{"formula": "YAl3N4", "sg": "Cm, monoclinic", "case": "La-on-Y substitution (LaY), an ordered alloy", "xc": "r2SCAN with HSE06 band edges + a polaron self-interaction correction", "remark": "such peaks were too low in GaN", "emission peak if radiative (electron capture at charge +1) [eV]": 2.42}
{"formula": "Cl-doped amorphous In-Ga-O (one Cl_O, In:Ga = 2:1)", "case": "at an O site originally bonded to Ga at 1.85 Å, Ga at 1.87 Å, In at 2.30 Å, Fermi level at the conduction band minimum, against ½Cl2 and ½O2", "xc": "DFT (r2SCAN)", "remark": "a learned potential made the glass; not checked against measurements; one site in one model; may include the glass's own relaxation; in a larger cell the conduction band may take its electrons; includes a lasting rearrangement of the glass", "formation energy (charge -1) [eV]": 3.07}